hydrogen transfer from adsorbed SiH2I to the Si-terminated TiSi(210) surface (b < c < a setting) to form adsorbed SiHI by harmonic transition-state theory on r²SCAN+rVV10//rev-vdW-DF2 (remark: the same calculation in rev-vdW-DF2 missed its lab check on barriers) -> base-10 logarithm of the forward reaction rate constant in s⁻¹ at 200 °C 8.9, base-10 logarithm of the forward reaction rate constant in s⁻¹ at 300 °C 9.5, base-10 logarithm of the forward reaction rate constant in s⁻¹ at 400 °C 10.0, log10 of the site-normalized backward rate constant in s⁻¹ at unit coverages, 300 °C 10.4
5L-MoS2 in the AbA/CaC/AcA/CbC/BcB stacking configuration, site letters run upward through the stack, cations lowercase and anions uppercase by optB86b-vdW (remark: not checked against measurements) -> perpendicular separation of neighbouring atomic planes across the gap between layers 1 and 2 from the bottom 3.039 Å, perpendicular separation of neighbouring atomic planes across the gap between layers 2 and 3 from the bottom 3.060 Å, perpendicular separation of neighbouring atomic planes across the gap between layers 3 and 4 from the bottom 3.038 Å, perpendicular separation of neighbouring atomic planes across the gap between layers 4 and 5 from the bottom 3.059 Å
Pca2₁ ZrO2 with 3.12% Sr on cation sites, compensated by vacancies on 1.56% of O sites, biaxially strained (0%) (001) film, one Zr31SrO63 special quasi-random supercell, monodomain state, direction 1 the long axis and direction 3 the polar axis, with P measured from fluorite by r²SCAN+rVV10 -> clamped-ion contribution to the piezoelectric constant e33 0.61 C/m2, e33 (internal-strain contribution) -2.21 C/m2, C33 (clamped-ion) 411 GPa
gas-phase dissociation TeH(vinyl) → TeH + C2H3 by B2GP-PLYP-D3(BJ)//ωB97X-D3(BJ) (remark: not checked against measurements) -> 0 K bond dissociation energy 2.58 eV
polar o-phase (Pca21) HfO2 (011) film with 8 layers of metal ions and vacuum on both sides, polar axis along c, under -1.5% biaxial strain, 1 OH⁻ adsorbed on the positive surface and 1 H⁺ on the negative surface per 36 Å² cell by LDA on r²SCAN+rVV10 geometries (remark: not checked against measurements; sensitive to the arrangement of H) -> electron potential energy in vacuum outside the positive polar surface minus that outside the negative one 0.76 eV
amorphous Si3N4 surface with 4.3 NH2 nm⁻² and 4.3 NH nm⁻², inhibitor layer of ethanol (bound by EtOH → C2H5O* + H*, opening a bond of the surface), simulation cell cross-section 1.16 nm² by ωB97M-V//r²SCAN+rVV10 (remark: r2SCAN+rVV10 missed its lab check on layers' densities and losses; one more molecule would fit; one patch of a glass that a learned potential made; sensitive to the site; the slab has a lower form; this layer may not form) -> incremental reaction energy per molecule from 0.9 to 1.7 molecules per nm² -1.42 eV, incremental reaction energy per molecule from 1.7 to 2.6 molecules per nm² -0.95 eV
hydrogenated amorphous silicon nitride (a-SiN:H, 20 at.% H, Si44N62H26 supercell), reaction Si-H + H2S → Si-SH + H2 of one molecule with one Si-H bond, one site selected for low TS energy, d(Si–H) = 1.47 Å, attacked Si with 1 H and 3 N neighbors, leaving H with 1 Si by transition-state theory on r²SCAN+rVV10 (remark: not checked against measurements; the glass is a bond-switching model; other bonds change too; may be several orders of magnitude too high; no tunnelling or back reaction) -> log10 rate coefficient (s⁻¹, molecule already at the bond, 25 °C) -22.1, lg r at 25 °C (reaction frequency r per bond in s⁻¹, gas uptake equilibrated at 1 bar) -22.1
amorphous Ga2O3 (a-Ga2O3), O atom (bonded to 3 Ga at 1.85 to 1.98 Å) (the higher in coupling of 2 such), quenched sample no. 4, free of defects by r2SCAN meta-GGA (remark: such values missed their lab check; a learned potential made the glass) -> C_Q(¹⁷O) 6.68 MHz, EFG asymmetry parameter η 0.17
amorphous InGaZnO4, O atom (bonded to 1 In and 2 Ga; 2.57 Å from the defect) at interstitial H (charge -1; as H on metal; nearest metals Zn at 1.7 Å, Ga at 1.7 Å, Zn at 2.7 Å, Ga at 3.2 Å and Ga at 3.2 Å) by LAK on r²SCAN geometries (remark: such values missed their lab check; a learned potential made the glass; usually not the lowest form at this charge) -> C_Q(¹⁷O) 4.69 MHz
Ga-substituted perovskite CaTiO3 (1 Ga_Ti + 1 H_i per 8 f.u.), lowest-energy configuration found, zero stress, space group P1, pseudocubic axes with a ≤ b ≤ c by r²SCAN+rVV10 (remark: not checked against measurements; the cell is polar, so this may be a frozen ferroelectric's response; includes local shifts around the defects) -> point-charge polarization with formal ionic charges 5.1 μC/cm2
breakdown of AlH(CH3)Cl already adsorbed on Al/Rh-terminated RhAl(110) into AlHCl* and CH3* by optB88-vdW//rev-vdW-DF2 (remark: this method puts whole depositions too far uphill; a bond is so stretched that an adsorbate may be little more than its pieces) -> reaction energy with each species adsorbed separately 0.33 eV
a free-standing (100) film of 6 cation layers cut from monoclinic (P21/c) ZrO2, 1×2 cell, bare by r²SCAN+rVV10 (remark: not checked against measurements) -> mean effective coordination number CN_eff for cation plane 1 from the top surface and its counterpart from the bottom surface 5.2, mean effective coordination number CN_eff for cation plane 2 from the top surface and its counterpart from the bottom surface 6.7, mean effective coordination number CN_eff for cation plane 3 from the top surface and its counterpart from the bottom surface 6.7